{"compound": "(100)-oriented Si slab with a 2×1 reconstruction and every dimer atom singly terminated by Cl", "system": "recoil ejection of SiCl from the surface, θ = 25° from the outward normal, φ random over open azimuths, SiCl kicked as a whole, 3 Si-Si surface bonds, Si 1.94 Å beneath the highest atom, 1.18 nm² cell, T = 0 K", "method": "r2SCAN meta-GGA", "remark": "Bader's method divides the host's own bonds unreliably", "Bader charge of the kicked Si (before the kick) [e]": 0.67, "mean Bader charge of the Si bonded to it (before the kick) [e]": 0.28}